First-principles data

formula & case & theory & remark & result \\
\hline
a-Hf2Si2N2O5 & point defect Os_Hf, mean over sites & r2SCAN & the same calculation in HSE06 failed its lab check in oxides; a learned potential made the glass & (2+/+) charge transition level above the VBM 0.70 eV; (+/0) charge transition level above the VBM 1.39 eV; (0/−) charge transition level above the VBM 1.84 eV; (−/2−) charge transition level above the VBM 2.41 eV; (2+/0) charge transition level above the VBM 1.05 eV; (0/2−) charge transition level above the VBM 2.13 eV \\
amorphous Si70Al22Zr8 oxynitride with 44% N & - & r²SCAN+rVV10 & a learned potential made the glass; this method failed its lab check; its conductivities tend to be low & diffuson thermal conductivity (Allen-Feldman) at 300 K 1.12 W m-1 K-1; thermal diffusivity coefficient at 300 K 0.535 mm²/s \\
a-ITO (In:Sn = 83:17) & - & r²SCAN+rVV10 & a learned potential made the glass & mass density 6.872 g/cm^3; Young's modulus (Y) 112.876 GPa; cation coordination number (mean) 5.710; average bond distance 2.145 Å; formation energy relative to the pure elements -1.785 eV/atom \\
amorphous zirconium barium tantalum aluminum oxide (Zr0.43Ba0.29Ta0.23Al0.05O1.8) & - & r2SCAN & a learned potential made the glass & static relative permittivity 17.242 \\